Calculated properties

With PBEsol, we obtain for MgYAu2Cd2 in P-3m1 (+1% biaxial strain in the (0001) plane) a density of states within about 0.2 eV of the Fermi level of 0.496 states/eV per atom, an energy relative to the unstrained cell of 2.762 meV/atom and a mean in-plane stress, positive in tension of 2.010 GPa.
With optB86b-vdW, we obtain for Cu2MoBr6 in R-3 ((0001) biaxial strain, ε = +1.2%) a density of states within about 0.2 eV of the Fermi level of 0.512 states/eV per atom, a spin polarisation near the Fermi level of 99.35 % and a largest spin moment on one atom of 1.799 μB.
With LDA, we obtain for ScHfN2 in P63/mmc a density of states within about 0.2 eV of the Fermi level of 0.269 states/eV per atom.
With BEEF-vdW, we obtain for CuAu2NiIn in P3m1 (constrained to the CuAu2AgIn lattice) a density of states within about 0.2 eV of the Fermi level of 0.630 states/eV per atom.
With r²SCAN-L, we obtain for ZrIn2Al in I-4m2 a density of states within about 0.2 eV of the Fermi level of 0.368 states/eV per atom and a mean Fermi velocity of 6.016 10⁵ m/s.
Calculations on MgLaAu2Zn2 in P-3m1 with SCAN+rVV10 yield a density of states within about 0.2 eV of the Fermi level of 0.534 states/eV per atom.
With r2SCAN, we obtain for Ag3Sc2Au2Zn in P-4m2 a density of states within about 0.2 eV of the Fermi level of 0.436 states/eV per atom.
Calculations on In3B2As4Sb in R3m with EV93 (remark: doubtful) yield a density of states within about 0.2 eV of the Fermi level of 0.039 states/eV per atom.
With MS-B86bl, we obtain for IrCu in I41/amd a density of states within about 0.2 eV of the Fermi level of 0.897 states/eV per atom and a mean Fermi velocity of 3.111 10⁵ m/s.
With LDA, we obtain for LuSi2 (lutetium disilicide) in I41/amd a density of states within about 0.2 eV of the Fermi level of 0.351 states/eV per atom.
With PBEsol, we obtain for LaZnGe in Imma a density of states within about 0.2 eV of the Fermi level of 0.704 states/eV per atom, a shear modulus (Hill average) of 44.21 GPa, a Young's modulus (Hill average) of 110.6 GPa, a Drude plasma energy (mean over directions) of 3.114 eV, a resistivity times mean free path, ρλ (mean over directions) of 20.75 10⁻¹⁶ Ω m² and a Poisson's ratio (Hill average) of 0.251.
Calculations on HfTa2 in P-6m2 (constrained to the HfZr2 lattice) with r2SCAN yield a density of states within about 0.2 eV of the Fermi level of 1.151 states/eV per atom, a mean Fermi velocity of 3.477 10⁵ m/s, a Drude plasma energy (mean over directions) of 4.369 eV, a Drude plasma energy (in the basal plane) of 4.863 eV, a Drude plasma energy (along c) of 3.155 eV and a resistivity times mean free path, ρλ (mean over directions) of 10.66 10⁻¹⁶ Ω m².